Calculated properties

SCAN run on Al4AsSb3 (#121) finished: elastic stiffness coefficient c13 = 44.43 GPa, elastic stiffness coefficient c33 = 92.49 GPa, elastic stiffness coefficient c44 = 44.70 GPa, Poisson's ratio ν_H in the Hill approximation = 0.258, calculated Vickers hardness (empirical relation) = 5.280 GPa, polycrystalline longitudinal elastic wave velocity v_l = 5.099 km s⁻¹
DFT-PBEsol run on ScInN2 (#166) finished: elastic stiffness coefficient c13 = 100.1 GPa, elastic stiffness coefficient c33 = 357.6 GPa, elastic stiffness coefficient c44 = 85.15 GPa
DFT-PBEsol run on LiCaSb (#129) finished: elastic stiffness coefficient c13 = 25.79 GPa, elastic stiffness coefficient c33 = 51.75 GPa, elastic stiffness coefficient c44 = 30.94 GPa, Poisson's ratio ν_H in the Hill approximation = 0.209, polycrystalline longitudinal elastic wave velocity v_l = 4.482 km s⁻¹, transverse acoustic velocity v_T in polycrystalline form = 2.719 km s⁻¹
DFT-PBE run on TaNbC2 (P4/mmm) finished: elastic stiffness coefficient c13 = 129.4 GPa, elastic stiffness coefficient c33 = 683.5 GPa, elastic stiffness coefficient c44 = 172.4 GPa
r2SCAN+rVV10 run on PbCdI4 (#166) finished: elastic stiffness coefficient c13 = 8.82 GPa, elastic stiffness coefficient c33 = 21.58 GPa, elastic stiffness coefficient c44 = 5.70 GPa, Poisson's ratio ν_H in the Hill approximation = 0.299
rev-vdW-DF2 run on WN (#186) finished: elastic stiffness coefficient c13 = 241.7 GPa, elastic stiffness coefficient c33 = 671.1 GPa, elastic stiffness coefficient c44 = 60.45 GPa, Poisson's ratio ν_H in the Hill approximation = 0.388, polycrystalline longitudinal elastic wave velocity v_l = 5.390 km s⁻¹, transverse acoustic velocity v_T in polycrystalline form = 2.308 km s⁻¹
DFT-r2SCAN run on NiRu (#123), on the lattice of NiFe finished: elastic stiffness coefficient c13 = 338.4 GPa, elastic stiffness coefficient c33 = 505.2 GPa, elastic stiffness coefficient c44 = 252.8 GPa, largest atomic spin magnetic moment = 0.000 μ_B, Poisson's ratio ν_H in the Hill approximation = 0.323, polycrystalline longitudinal elastic wave velocity v_l = 7.215 km s⁻¹
PBE+D3(BJ) run on Zn2Cl3Br (#156) finished: elastic stiffness coefficient c13 = 8.56 GPa, elastic stiffness coefficient c33 = 24.97 GPa, elastic stiffness coefficient c44 = 5.37 GPa